Computed values

Q: What does transition-state theory on PBE0-D3(BJ) give for the gas-phase reaction AlMe2(tBu) → AlHMe2 + Me2C=CH2 (remark: not checked against measurements)?
A: The log10 of the high-pressure rate constant in s⁻¹ (200 °C) is -1.1 and the log10 of the high-pressure rate constant in s⁻¹ (300 °C) is 1.3.

Q: What does transition-state theory on CCSD(T)//PBE0-D3(BJ) give for the gas-phase reaction GaMe2(iPr) → GaHMe2 + propene (remark: not checked against measurements)?
A: The log10 of the high-pressure rate constant in s⁻¹ (300 °C) is -0.9 and the log10 of the high-pressure rate constant in s⁻¹ (400 °C) is 1.2.